{"compound": "bulk diffusion of Mg in fcc Ir", "method": "DFT (r2SCAN)", "remark": "this method missed its lab check", "activation energy for migration of the Mg–vacancy pair on Ir sites [eV]": 2.66}